Simulation summary

compound	system	functional	remark	overall DW propagation barrier across the defect site (easier direction) [eV]	overall energy barrier for the domain wall to pass the defect, harder direction [eV]
180° domain wall on (010) in ferroelectric orthorhombic Pca2_1 Hf0.5Zr0.5O2 with Al substituted for Hf at the wall	tetragonal pattern preserved, polar layers aligned, layered cation order alternating along c, ε = -1% biaxial ⊥ polar axis, q = -1, site (0, 0, 0) in the non-polar parent cell, 53 Å² of wall per defect, O kept within its cation tetrahedron during wall motion	PBEsol on r2SCAN+rVV10 geometries	not checked against measurements; the wall slides freely from some places; uncorrected for its images' field, which can attract the wall	0.433	0.434